reaction Al(CH3CH(CH2)CH3)2(EtCp)* → Al(CH3CH(CH2)CH3)(EtCp)* + CH3CH(CH2)CH3* on Al-terminated Ni2Al3(10-11) by rev-vdW-DF2 (remark: the barrier may be too low, as DFT didn't follow the whole path) -> Al-C separation at the saddle point for the dissociating bond 2.87 Å, rigid-slab imaginary frequency at the first-order saddle point, given as a positive number 95 cm-1, Bader charge on the adsorbate in the transition state (net) -2.04 e, zero-point energy correction to the forward activation energy 0.00 eV
Ge-I, Bi–vacancy defect pair (Bi_Ge–V_Ge), at the measured lattice, charge -2, spin 1/2, about Cs symmetry, nucleus: Ge with 3 Ge at 2.47 to 2.52 Å, with the most spin, mean of 2 alike by PBEsol on HSE06 geometries (remark: probably depends on the cell's size; sensitive to the k-mesh) -> spin-up minus spin-down electron count in the atom's Voronoi cell 0.110 electrons
otherwise H-terminated Si(110), band of the Si-H stretch of SiH bonded to three Si (3 modes per cell) beside the reacting site before the step SiHCl3(g) → SiHCl2* + Cl* (at two bonded surface atoms (bare Si and bare Si)), in-plane cell area of 1.3 nm² by PBEsol -> intensity-weighted average harmonic wavenumber 2084 cm-1
wurtzite-structure GaN containing 12.5 at.% zinc and 12.5 at.% tin relative to total cations, σ = 0, Ga36Zn6Sn6N48 SQS (one configuration), homogeneous P reversal, wurtzite → h-BN-like → inverted wurtzite by LDA (remark: not checked against measurements) -> ferroelectric switching barrier 398.9 meV per formula unit, relative energy of the reversed state (initial state = 0, dopants not redistributed) -2.5 meV per formula unit, spontaneous polarisation along c, taken as half the switched charge 131.9 μC/cm2
a bilayer of GaSe-type In2SSe (S-In-In-Se from the bottom) on InSe in AbbA CbbC stacking, sites lettered from the bottom, anions in capitals, strained to a common lattice by rev-vdW-DF2 (remark: not checked against measurements) -> potential step ΔV (upper minus lower vacuum) 161.7 mV, rigid-layer shear mode frequency 15.2 cm-1, wavenumber of the rigid-layer breathing mode 23.0 cm-1
shorted Hf0.5Zr0.5O2-based FeCAP (Pca21 phase, (111) orientation) with Ir(111) electrodes, 6 cation planes thick, ordered alloy, fcc Ir strained to fit the film, abrupt single-domain model, polarization counted from cubic fluorite, with 1/2 O added and 1/2 H added for each outermost cation at its top interface, polarized toward the top interface by r2SCAN+rVV10 (remark: not checked against measurements) -> zero-field out-of-plane polarisation of the structure at the film centre, referenced to the cubic fluorite phase 41.2 μC/cm2, D (mid-film) 43.4 μC/cm2, relative change in out-of-plane lattice spacing from bulk to film center at the same in-plane lattice -0.3 %, mean bulk cation–anion polar displacement along the out-of-plane direction 0.17 Å
a-Al2O3-coated a-SiO2, Al atom (bonded to 4 O at 1.70 to 1.80 Å; 2.3 Å from the defect's centre; at the interface) at interstitial H (charge +1; 1.5 Å into the amorphous SiO2 from the interface) in a stack by PBEsol ΔSCF on HSE06 geometries (remark: atoms' shifts narrowly missed their lab check; one small model of the interface; includes a wider rearrangement of the stack; the frozen core made Al's shifts 12% off in test molecules) -> initial-state component of the Al 2p CLS vs. the same atom in the defect-free cell 0.29 eV, Al 2p ΔBE, final-state part (with defect minus without, same atom) 0.05 eV
antipolar orthorhombic (Pbca) HfO2 doped with 12.5 cat.% Ti, epitaxially strained to the (001) plane of the polar phase at -2% biaxial strain, in its own lowest-energy orientation, single Hf28Ti4O64 SQS by r2SCAN+rVV10 -> mean Bader net atomic charge on titanium 2.36 e, mean Bader net atomic charge on hafnium 2.73 e, mean Bader net atomic charge on oxygen -1.34 e